DFT results

Formula  System  Method  Remark  Core-level Ru 3d5/2 binding energy (from the Fermi level, calibrated to one measured line) [eV]  Core-level Ru 3d5/2 binding-energy shift (relative to the substrate's own line) [eV]
Ru(0001) (clean surface)  surface Ru atom (bonded to 9 Ru, and to 2 C of the adsorbate; level with the adsorbate-free surface's top heavy atom; one of 3 alike) beside intact adsorbed NiCp2, coverage = 0.99/nm2  PBEsol ΔSCF on r2SCAN+rVV10 geometries  its lab check passed, but had no case like this; partly dissociated, with a bond stretched by over 18%  279.73  -0.26